Computed values

compound & symmetry & case & functional & remark & result \\
\hline
rutile germanium(IV) oxide & - & Mn atom occupying a Ge lattice site (MnGe), charge -1, spin 2, about D2h symmetry, nucleus: Ge with 6 O at 1.81 to 1.92 Å, 3.45 Å from the atom with the most spin, mean of 4 alike & r2SCAN on HSE06 geometries & the isotropic part lacks core polarization & isotropic hyperfine coupling A_iso of the ⁷³Ge nucleus -4.16 MHz; uniaxial part (A∥ − A_iso)/2 of the Ge-73 hyperfine tensor -0.10 MHz \\
gaseous CFClBrI & - & name: bromochlorofluoroiodomethane & binary-encounter-Bethe (BEB) theory on G0W0 levels//ωB97X-D3(BJ) & this method missed its lab check & σ_max (total electron-impact ionization) 15.1 Å² \\
4H-carborundum & - & O–Cl complex (Oᵢ–Cl_{C}), 4H host, defect with charge +1 and Cs point-group symmetry & RPBE at r2SCAN's lattice & the structure may be metastable in r2SCAN; may depend on the cell's size and k-points & average distance between the defect O atom and 2 neighboring Si atoms 1.662 angstrom \\
antipolar orthorhombic (Pbca) Hf0.5Zr0.5O2 with Ca on 3.12% of the cation sites and W on 3.12% of the cation sites & - & stress-free, one quasi-random Hf15Zr15CaWO64 cell & r2SCAN+rVV10 & - & mean qB(Ca) 1.58 e; mean qB(Hf) 2.73 e; mean qB(Zr) 2.69 e; mean qB(W) 3.14 e; mean qB(O) -1.34 e \\
oxygen vacancy with N added, close to the interface between Al₂O₃ and As-terminated GaAs(001) & - & a-Al₂O₃ region, 1.8 Å from interface 1 (top face of As-terminated GaAs(001) facing Al₂O₃) & DFT-r2SCAN & one site in one model; not checked against measurements & final-minus-initial energy of the passivation reaction, exchanging atoms with molecular N₂, at EF = Ev + Eg/2 of GaAs -3.91 eV; ΔE_pass for NH₃ → 3/2 H₂ passivation (exothermic < 0), EF at midgap of GaAs -2.92 eV \\
amorphous Ga-Zn-O with Ga:Zn = 2:1 & - & O atom (bonded to 2 Ga and 1 Zn; 3.08 Å from the defect) at interstitial H (charge +1; as a hydroxyl; nearest metals Ga at 2.5 Å, Zn at 2.6 Å, Ga at 3.2 Å, Zn at 3.3 Å and Ga at 3.3 Å) & LAK on r2SCAN geometries & such values missed their lab check; a learned potential made the glass; includes a lasting rearrangement of the glass & C_Q(¹⁷O) 5.54 MHz \\
amorphous Al₂O₃ layer on beta-Ga₂O₃(-201) & - & Ga atom (bonded to 5 O at 1.90 to 2.08 Å; 2.1 Å from the defect's centre; 7.0 Å into the β-Ga2O3 from the other interface) at an O vacancy (charge 0; 6.0 Å into the β-Ga2O3 from the interface) in a stack & PBEsol ΔSCF on HSE06 geometries & atoms' shifts narrowly missed their lab check; one small model of the interface; the glass has partly ordered & shift in Ga 2p binding energy relative to the average Ga 2p line in pristine β-Ga₂O₃ -0.03 eV; initial-state part of the Ga 2p shift (relative to the mean line inside the β-Ga2O3 without the defect) 0.29 eV; final-state (screening) part of the Ga 2p shift (relative to the mean line inside the β-Ga2O3 without the defect) -0.32 eV \\
β-trisilicon tetranitride & P6₃/m & vacancy–O complex (VN–ON), N sites: CN = 3 to Si, d_avg = 1.73 Å, and CN = 3 to Si, d_avg = 1.74 Å, M = 0 μB (q = 0), 1 μB (q = -1), metastable at q = -1 & r2SCAN + one-dimensional multiphonon theory with HSE06 coupling & from an extrapolated curve; such values missed their lab check badly, and real capture can be far faster & direct non-radiative multiphonon capture cross-section for electrons at 300 K, defect initially in charge state 0 1.8e-16 cm² \\